non-crystalline TiO₂ with 4.1 surface OH groups per square nanometer, reaction O-[C4H12NSi]* + Ru(EtCp)2 → O-Ru(EtCp)* + [C4H12NSi]EtCp* (Ru(EtCp)2 = bis(ethylcyclopentadienyl)ruthenium) at a full inhibitor layer of bis(dimethylamino)dimethylsilane (bound by SiMe2(NMe2)2 + H* → SiC4H12N* + C2H7N; 2.0 per nm²), 1.46 nm² cell; r²SCAN+rVV10 (remark: one patch of a glass that a learned potential made); q_Bader of the reacting O atom at the transition state: -1.17 e; q_Bader of the reacting Si atom at the transition state: 2.94 e; q_Bader of the reacting Ru atom at the transition state: 0.86 e; q_Bader of the reacting C atom at the transition state: -0.53 e
non-crystalline SiO₂ with 4.1 surface OH groups per square nanometer, reaction O-H* + AlCl3 → O-AlCl2* + HCl at a full inhibitor layer of (dimethylamino)trimethylsilane (bound by SiMe3(NMe2) + H* → SiC3H9* + C2H7N; 2.8 per nm²), 1.45 nm² cell; r²SCAN+rVV10 (remark: one patch of a glass that a learned potential made; the slab has a lower form); q_Bader of the reacting O atom at the transition state: -1.65 e; q_Bader of the reacting H atom at the transition state: 0.41 e; q_Bader of the reacting Al atom at the transition state: 2.53 e; q_Bader of the reacting Cl atom at the transition state: -0.45 e
non-crystalline HfO₂ with 6.7 surface OH groups per square nanometer, reaction O-H* + Hf(MeCp)2Me(OMe) → O-Hf(MeCp)2(OMe)* + CH4 (Hf(MeCp)2Me(OMe) = methoxo(methyl)bis(methylcyclopentadienyl)hafnium) at a full inhibitor layer of acetylacetone (enol) (bound by Hacac + OH* → C5H7O2* + H2O; 3.3 per nm²), 1.19 nm² cell; r²SCAN+rVV10 (remark: a spectator ligand has slipped on or left its metal; a surface atom is drawn up, over an unknown barrier; an unconfirmed saddle; one patch of a glass that a learned potential made); q_Bader of the reacting O atom at the transition state: -1.29 e; q_Bader of the reacting H atom at the transition state: 0.46 e; q_Bader of the reacting Hf atom at the transition state: 2.42 e; q_Bader of the reacting C atom at the transition state: -0.48 e
non-crystalline Al₂O₃ with 7.2 surface OH groups per square nanometer, reaction Mo(CO)6 → Mo(CO)5* + CO at a full inhibitor layer of HCOOH (bound by HCOOH + OH* → CHO2* + H2O; 4.5 per nm²), less one molecule per cell,, 1.11 nm² cell; r²SCAN+rVV10 (remark: one patch of a glass that a learned potential made; the slab has a lower form); q_Bader of the reacting O atom at the transition state: -1.52 e; q_Bader of the reacting Mo atom at the transition state: 1.39 e; q_Bader of the reacting C atom at the transition state: 1.22 e